Task: estimate the r2SCAN+rVV10 result for an isolated Bi adatom at a close-packed step edge of Cu(100).
Answer: distance to the nearest Cu atom at the step's foot 2.67 Å, Bader partial charge at the base of the step 0.07 e and absolute value of the Hirshfeld magnetic moment at the step's foot 0.00 Bohr magnetons